Simulation summary

wurtzite zinc sulphide, wurtzite input cell / PW91 (remark: doubtful: it includes the strain energy of another functional's geometry) / energy per atom referenced to form 1 in space group R3m: 2.07 meV/atom